Q: What does GGA-PBE give for hexagonal LaRu2 (P63/mmc, #194)?
A: The density is 9.89 g/cm³, the energy above competing phases is 14 meV/atom, the cohesive energy is 6.03 eV/atom and the states at Fermi level is 1.11 per eV per atom.

Task: estimate the r²SCAN+rVV10 result for Sc5Sn4O8F7 (C2/m).
Answer: density 4.08 g/cm³, energy above competing phases 116 meV/atom and cohesive energy 5.82 eV/atom

Q: What does GGA-PBE give for the (0001) surface of Y2Zr4Mo9Re3 (P-3m1)?
A: The work function is 2.72 eV.

Q: What does r²SCAN give for the (01-11) facet of trigonal Nd2O2Se (P-3m1, #164) (remark: 4f levels left out)?
A: The ionization energy is 4.85 eV.